Simulation summary

## bare Ir(111) substrate, ordered monolayer of the carboxylic acid C7HF5O2 (R-COOH → RCOO* + ½ H2, R = pentafluorophenyl), areal density 2.62 nm⁻², 1-molecule supercell
rev-vdW-DF2 results
remark: not checked against measurements; a thicker slab probably binds a little more strongly
ΔE_rxn per molecule (vs uncoated surface + gas, negative if favourable): -1.10 eV
energy change per unit area on reaction of the gas with the uncoated surface (negative if energy is released): -2.9 eV/nm²